First-principles data

Task: estimate the DD-r2SCAN result for an O interstitial (O_i) in cubic yttria in Ia-3, No. 206 (spin-polarized, total moment 0 μB at charge state 0 and 1 μB at charge state -1, not the lowest-energy structure but a metastable one at charge state 0) (remark: one charge is never the lowest (negative U)).
Answer: mass-weighted displacement ΔQ between the charge states (0/-1) 5.74 amu^½ Å and largest displacement of an atom between the charge states (0/-1) 1.15 Å

Q: What does DD-r2SCAN give for the Zr–vacancy complex (Zr_Ga–V_O) in β-gallium(III) oxide in C2/m, No. 12 (on the 6-fold O-coordinated Ga site (mean Ga–O 2.00 Å) and the 4-fold Ga-coordinated O site (mean O–Ga 2.01 Å), magnetic moment 1 μB in the +2 charge state and 0 μB in the +1 state, metastable configuration for charges +2 and +1) (remark: one charge is never the lowest (negative U); the pair isn't bound at some charges)?
A: The mass-weighted displacement ΔQ between the charge states (+2/+1) is 3.53 amu^½ Å and the largest displacement of an atom between the charge states (+2/+1) is 0.32 Å.

Task: estimate the HSE06 hybrid DFT result for W substituting for Si (W_Si) in 3C-silicon carbide (spin magnetic moments of 1 and 2 μB in charge states +1 and 0, respectively).
Answer: mass-weighted displacement ΔQ between the charge states (+1/0) 0.58 amu^½ Å and largest displacement of an atom between the charge states (+1/0) 0.05 Å

Q: What does DD-r2SCAN give for the C–Pt complex (C_Si–Pt_Si) in silicon-I (spin magnetic moments of 0 and 1 μB in charge states 0 and -1, respectively)?
A: The mass-weighted displacement ΔQ between the charge states (0/-1) is 1.36 amu^½ Å and the largest displacement of an atom between the charge states (0/-1) is 0.08 Å.

Q: What does HSE06+D3(BJ) give for an O vacancy near the interface of a-Al2O3 on ML WSe2 (within a-Al2O3, 2.5 Å beyond interface 2, first shell of 3 Al) (remark: one site in one model; not converged with the cell's size; a lower structure may be missing; this method missed its lab check; includes rebonding)?
A: The mass-weighted displacement ΔQ between the charge states (+2/0) is 13.4 amu^½ Å.

Task: estimate the DD-r2SCAN result for K substituting for Al (K_Al) in wurtzite aluminum nitride (spin magnetic moments of 1 and 0 μB in charge states +1 and 0, respectively) (remark: the spin is unsure; may be a broken-symmetry spin state).
Answer: mass-weighted displacement ΔQ between the charge states (+1/0) 1.92 amu^½ Å and largest displacement of an atom between the charge states (+1/0) 0.20 Å

Task: estimate the HSE06 hybrid DFT result for an oxygen vacancy (V_O) in the vicinity of the β-Ga2O3(-201)/amorphous SiO2 interface (β-Ga2O3 side of interface 2, 1.7 Å deep, site bound to 3 Ga atoms) (remark: one site in one model; a nearby site is lower; a lower state of another sort isn't counted; not converged with the cell's size; this method missed its lab check; includes rebonding).
Answer: mass-weighted displacement ΔQ between the charge states (+2/0) 12.3 amu^½ Å

Q: What does r2SCAN meta-GGA give for C on O's site next to interstitial Cu in alpha-quartz SiO2 in P3221 (net spin 2 μB at charge +1 and 1 μB at charge 0) (remark: the spin is unsure)?
A: The mass-weighted displacement ΔQ between the charge states (+1/0) is 8.25 amu^½ Å and the largest displacement of an atom between the charge states (+1/0) is 0.96 Å.

Q: What does HSE06 hybrid DFT give for In_Hf near the a-HfO2/a-InGa3Zn2O8 interface (within a-HfO2, 1.4 Å beyond interface 2, first shell of 6 O) (remark: one site in one model; involves a charge at which the stack's own anions bond to each other; not converged with the cell's size; this method missed its lab check; includes rebonding)?
A: The mass-weighted displacement ΔQ between the charge states (+1/-1) is 9.9 amu^½ Å.

Task: estimate the r2SCAN meta-GGA result for Fe on Hf's site in HfSiO4 in I41/amd (net spin 7 μB at charge +1 and 6 μB at charge 0, in a metastable form at charge 0) (remark: one charge would lose its carrier to a band; depends on the cell's size).
Answer: mass-weighted displacement ΔQ between the charge states (+1/0) 1.71 amu^½ Å and largest displacement of an atom between the charge states (+1/0) 0.18 Å

Q: What does HSE06 hybrid DFT give for W substituting for Al (W_Al) in sapphire (aluminum oxide) (spin magnetic moments of 2 and 1 μB in charge states -1 and -2, respectively) (remark: one charge is never the lowest (negative U); a lower state was found)?
A: The mass-weighted displacement ΔQ between the charge states (-1/-2) is 5.67 amu^½ Å and the largest displacement of an atom between the charge states (-1/-2) is 0.54 Å.

Task: estimate the HSE06 hybrid DFT result for an O atom in an interstitial position near the boundary between orthorhombic Hf0.5Zr0.5O2(100) and amorphous SiO2 (0.1 Å into the orthorhombic Hf0.5Zr0.5O2 from interface 1, bonded to 2 Hf + 1 Zr at charge +1, bonded to 1 Hf + 1 Si + 1 Zr at charge -2) (remark: one site in one model; the defect moves or rebonds away from this site; this method missed its lab check; includes rebonding).
Answer: mass-weighted displacement ΔQ between the charge states (0/-2) 13.5 amu^½ Å

Task: estimate the HSE06 hybrid DFT result for Os on Ti's site in rutile TiO2 in P42/mnm (net spin 0 μB at charge +4 and 1 μB at charge +3) (remark: an unsure charge correction; depends on the cell's size).
Answer: mass-weighted displacement ΔQ between the charge states (+4/+3) 2.62 amu^½ Å and largest displacement of an atom between the charge states (+4/+3) 0.14 Å

Task: estimate the r2SCAN meta-GGA result for the H–H complex (H_i–H_i) in beta-silicon nitride in P63/m, No. 176 (spin magnetic moments of 0 and 1 μB in charge states +2 and +1, respectively) (remark: one charge is never the lowest (negative U); the pair isn't bound at some charges).
Answer: mass-weighted displacement ΔQ between the charge states (+2/+1) 1.93 amu^½ Å and largest displacement of an atom between the charge states (+2/+1) 1.38 Å

Task: estimate the r2SCAN meta-GGA result for Ag substituting for Hf (Ag_Hf) in HZO in Pc, No. 7 (spin magnetic moments of 1 and 0 μB in charge states 0 and -1, respectively).
Answer: mass-weighted displacement ΔQ between the charge states (0/-1) 2.14 amu^½ Å and largest displacement of an atom between the charge states (0/-1) 0.23 Å

Q: What does r2SCAN meta-GGA give for the Ga–vacancy complex (Ga_Zn–V_Zn) in IGZO in P2/m, No. 10 (cation-ordered cell, M = 1 μB at charge 0, M = 0 μB at charge -1) (remark: one charge is never the lowest (negative U))?
A: The mass-weighted displacement ΔQ between the charge states (0/-1) is 1.14 amu^½ Å and the largest displacement of an atom between the charge states (0/-1) is 0.05 Å.